* SbTaBi2I2 (P-6m2): optB88-vdW near-Fermi-level density of states (DOS, window half-width ≈ 0.2 eV) 0.747 states/eV per atom
* TiRu3CN3 (P3m1): GGA-PBE D_calc 8.082 g/cm^3, average nearest-neighbor distance ⟨dNN⟩ 2.011 angstrom, cell length a 2.941 angstrom, lattice constant c 11.11 angstrom, average distance from the Ru site to its 6 nearest neighbors 2.215 angstrom
* NiCo3Ru3 (No. 160), +3% uniaxial strain along [0001]: GGA-PBEsol cell length a 2.570 angstrom, lattice constant c 44.34 angstrom, D_calc 10.58 g/cm^3, average nearest-neighbor distance ⟨dNN⟩ 2.524 angstrom, d_min(Co–first shell) 2.467 angstrom, maximum first-shell bond length around cobalt 2.626 angstrom
* SrCaTiSnO6 (Pmmm), at 10 GPa: HSE theoretical smallest direct gap 4.840 eV
* anti-K2NiF4-type Ca4Sb2O: GGA-PBE (remark: doubtful) orientationally averaged electronic relative permittivity εr,∞ 9.553, mean long-wavelength refractive index 3.091
* SnPbCs2Cl6 (No. 83), -2% uniaxial strain along [110]: PET-OMAD-S+D3(BJ) (machine-learned potential) ΔE vs. the undeformed cell 1.513 meV atom⁻¹, uniaxial normal stress (compression negative) -0.744 GPa
* Ni2Co4Hf3Si6 (No. 12): GGA-PBEsol D_calc 8.970 g/cm^3, average nearest-neighbor distance ⟨dNN⟩ 2.340 angstrom, cell length a 5.219 angstrom, lattice constant b 15.67 angstrom, lattice constant c 5.450 angstrom, lattice angle β of the conventional cell 118.6 degrees
* NaFe3F10 (I-42m): PBE+U net spin moment 0.00 μB/atom
* NbEuF7 (No. 11): PBE+U mean atomic volume 13.9 A^3/atom
* ZrSnS2Se2 (No. 10): PBE+D3(BJ) near-Fermi-level density of states (DOS, window half-width ≈ 0.2 eV) 0.197 states/eV per atom
* L21 AlFe2Mn: r²SCAN (remark: not the ground state) Fermi velocity averaged over the Fermi surface 1.884 10⁵ m/s, largest atomic spin magnetic moment 2.292 μB
* WGeO4 (No. 52), -1% biaxial strain in the (010) plane: HSE06@PBE theoretical smallest direct gap 2.186 eV
* AgLa (No. 221): r²SCAN near-Fermi-level density of states (DOS, window half-width ≈ 0.2 eV) 0.836 states/eV per atom, Fermi velocity averaged over the Fermi surface 5.345 10⁵ m/s
* ZnSnSeTe (No. 123): r²SCAN near-Fermi-level density of states (DOS, window half-width ≈ 0.2 eV) 0.261 states/eV per atom, Fermi velocity averaged over the Fermi surface 7.760 10⁵ m/s
* CaCsH3 (No. 221), +2% biaxial strain in the (111) plane, other dimensions held: GGA-PBEsol hole effective mass mh* harmonically averaged over directions 0.760 m_e
* Ga4CrNaO8 (No. 53): PBE+U largest atomic spin magnetic moment 2.940 μB
* KAg2Cl3 (Immm): SevenNet-l3i5 (machine-learned potential) formation enthalpy -0.96 eV atom⁻¹
* Sn2SSe3 (No. 156): LDA theoretical electronic band gap 0.33 eV
* Al2Nb3ZrC2 (No. 156), at 3 GPa: SCAN near-Fermi-level density of states (DOS, window half-width ≈ 0.2 eV) 0.363 states/eV per atom
* cubic VSrO3 (No. 221), spins ferromagnetic: GGA-PBE (remark: doubtful) largest atomic spin magnetic moment 0.254 μB
* MnCdS2 (No. 8), +2.4% uniaxial strain along [100], other dimensions held: GGA-PBE largest atomic spin magnetic moment 4.218 μB, ΔE vs. the undeformed cell 3.150 meV atom⁻¹, uniaxial normal stress (compression negative) 1.885 GPa
* orthorhombic GeS (No. 62), +1% uniaxial strain along [001]: LDA theoretical electronic band gap 0.69 eV; vs measured: unstrained GeS (Pnma): band gap = 1.8 eV (300 K)
* WSiC2 (No. 186): GGA-PBEsol near-Fermi-level density of states (DOS, window half-width ≈ 0.4 eV) 0.392 states/eV per atom
* Nb3TaSe8 (No. 10): r²SCAN mean atomic volume 22.5 A^3/atom